Simulation summary

We ran HSE12s+SOC on a (11-20)-oriented surface of NbCu2 (P6/mmm, No. 191) (film 8.5 angstroms in thickness) and found that its calculated band gap is 0.00 eV.
We ran PBEsol+DMFT on Nb3Hf3GeSi2 (P-62m, No. 189) and found that its calculated band gap is 0.00 eV.
When a (100)-oriented surface of La3Bi2Te (Immm, No. 71) (film 9.2 angstroms in thickness) is calculated with hybrid DFT (HSE06), the calculated band gap is 0.00 eV.
When a (100) film of BaAu4As2 (about 12 Å thick (on the ordered crystal's own axes), with Cu for the outermost Au) is calculated with hybrid DFT (HSE06), the calculated band gap is 0.00 eV.
When a (11-20)-oriented surface of ordered In0.2Ga0.8P (R3m, No. 160) (film 7.8 angstroms in thickness) is calculated with DFT-LDA, the calculated band gap is 1.12 eV.
We ran hybrid DFT (HSE06) on a film with its surfaces parallel to the (110) planes of Ca2Pd2In3 (≈8-Å-thick layer with the outermost Ca substituted by Li, indices in the ordered crystal's lattice basis) and found that its calculated band gap is 0.00 eV.
When a film with its surfaces parallel to the (001) planes of Sc2ZrN3 (roughly 10 Å in thickness, corresponding to a {110} face of the cubic parent) is calculated with hybrid DFT (HSE06), the calculated band gap is 0.00 eV.
When Sc2PN (P4/mmm, No. 123) is calculated with WC, the calculated band gap is 0.00 eV.
We ran hybrid DFT (HSE06) on a (010)-oriented surface of La8AgCu2 (C2/m, No. 12) (film 7.7 angstroms in thickness) and found that its calculated band gap is 0.00 eV.
When Ba3PbCa4Te8 (I4/mmm, No. 139) is calculated with WC, the calculated band gap is 2.01 eV.
We ran CAM-B3LYP on AgBiF4 (P4/mmm, No. 123) and found that its calculated band gap is 6.96 eV.
When InAl2P2Sb (Imm2, No. 44) is calculated with DFT (PBEsol), the calculated band gap is 0.51 eV.